First-principles data

O3Pb2 in P2_1/c by HSE06 -> calculated band gap 2.00 eV